Calculations on the recoil ejection of CuI from the surface of initially clean Cu(111) with 6.1 I atoms added per nm² (recoil of 5.973 eV along the outward normal given to the entire CuI group with the ligands it shares with neighbours, 9 Cu–Cu and 2 I–Cu surface bonds, Cu 2.22 Å beneath the top atom, cell area 0.66 nm², 0 K, one trajectory) with r²SCAN molecular dynamics yield a force pulling the CuI back (at 23.03 fs) of 1.46 eV/Å, a force pulling the CuI back (at 46.46 fs) of 1.38 eV/Å, a force pulling the CuI back (at 66.68 fs) of 1.37 eV/Å, a force pulling the CuI back (at 92.21 fs) of 1.30 eV/Å, a force pulling the CuI back (at 125.94 fs) of 0.98 eV/Å and a force pulling the CuI back (at 153.1 fs) of 0.79 eV/Å.